First-principles data

With rev-vdW-DF2, we obtain for the Ti-Ir-Pt compound TiIrPt2 (space group P4/mmm) a DOS within ~0.4 eV of E_F of 0.511 states/eV per atom. Calculations on the Y-Pd-Au compound YPd3Au2 (space group Cmmm) with hybrid DFT (HSE06) yield a DOS within ~0.4 eV of E_F of 0.357 states/eV per atom. Calculations on the Mo-Co-Ni-Al compound Mo2Co5NiAl4 (space group I4/mmm) with DFT-PBEsol yield a DOS within ~0.4 eV of E_F of 0.656 states/eV per atom, a VRH shear modulus G of 113.1 GPa, a Young's modulus E in the Hill approximation of 289.2 GPa, a highest Gamma-point phonon wavenumber of the calculated cell of 412.6 cm-1, an excess enthalpy over a mechanical mixture of P4/mmm MoNi3Al2 and P4/mmm MoCo3Al2 of 3.091 meV per atom and a Poisson's ratio (Voigt–Reuss–Hill average) of 0.279. With DFT (r2SCAN), we obtain for CuSiTe3 (space group R-3) a DOS within ~0.4 eV of E_F of 0.640 states/eV per atom.